{"formula": "Sc2CoSb", "sg": "P21/m", "xc": "r2SCAN meta-GGA", "field gradient's asymmetry (Co)": 0.06}
{"formula": "Pd₂IrTe₂", "sg": "Ibam, No. 72", "xc": "r2SCAN meta-GGA", "field gradient's asymmetry (Pd)": 0.42, "field gradient Vzz (Ir) [×10²¹ V/m²]": 6.30, "field gradient's asymmetry (Ir)": 0.86}
{"formula": "TaNbAu₂", "sg": "Cmm2, No. 35", "xc": "r2SCAN meta-GGA", "field gradient's asymmetry (Ta)": 0.39, "field gradient's asymmetry (Nb)": 0.09}
{"formula": "Pd₂Pt₅Zn₂", "sg": "C2/m, No. 12", "xc": "r2SCAN meta-GGA", "field gradient's asymmetry (Pd)": 0.15}
{"formula": "Y₃AuIn₃Ge₂", "sg": "P6̄2m, No. 189", "xc": "r2SCAN meta-GGA", "field gradient's asymmetry (Y)": 0.20, "field gradient Vzz (Au) [×10²¹ V/m²]": -7.20, "field gradient's asymmetry (Au)": 0.00, "quadrupole coupling size (Au) [MHz]": 95.2, "highest NQR line (Au) [MHz]": 47.6}
{"formula": "Ba₈PtS₃I₄", "sg": "R3̄m, No. 166", "xc": "r2SCAN+rVV10", "field gradient's asymmetry (S)": 0.31}
{"formula": "Ag5Au6Ge", "sg": "Immm", "xc": "r2SCAN meta-GGA", "field gradient's asymmetry (Ge)": 0.08}
{"formula": "Ni₃Pd₂Pt₆", "sg": "P1̄, No. 2", "xc": "r2SCAN meta-GGA", "field gradient's asymmetry (Pd)": 0.47}